| Formula | Symmetry | Theory | Smallest direct gap from eigenvalue self-consistent GW0 [eV] |
|---|---|---|---|
| Ca$_{2}$SeS | Pmmn | evGW0 from r²SCAN | 4.71 |